- triclinic AlPOTe$_{2}$Se in No. 1: HSE06 (remark: doubtful: it includes the strain energy of another functional's geometry) alloy formation enthalpy from the P1 parent compounds AlPOSe$_{3}$ and AlPOTe$_{3}$ 6.355 meV/atom